First-principles data

r2SCAN+rVV10 gives a top Hf atom (originally bonded to 6 O) on adsorbate-free m-HfO2(-111) (1.31 nm² slab cell) a Bader charge of the Hf atom of 2.69 e and a shortest hafnium–surface bond length of 1.97 Å.